formula & symmetry & method & enthalpy of formation [eV atom⁻¹] \\
\hline
Ni2BO6Br & R3 & r2SCAN+U & -1.06 \\
NaAgFe2Se4 & I-4 & r2SCAN+rVV10 & -0.50 \\
IrTeBr & Pmn21 & r2SCAN+rVV10 & -0.15 \\
V3Co2Ni3Pt4 & I-4m2 & r²SCAN & -0.36 \\
Sr2PbTiO6 & I4/m & r2SCANh & -2.66 \\
Pt3Fe7Mn2Si8 & P4/mmm & PBE & -0.45 \\
FeGdSi2 & Cmcm & r²SCAN & -0.58 \\
GdOs2Si2 & I4/mmm & r²SCAN & -0.76 \\
Au2BaSe2 & C2/c & r2SCAN+rVV10 & -0.97 \\
Ca4TiN4 & P-1 & HSE06 & -1.17 \\
VAg2LiO4 & Fdd2 & r²SCAN & -1.59 \\
CrTi2O5 & Pmma & r2SCAN+U & -2.88 \\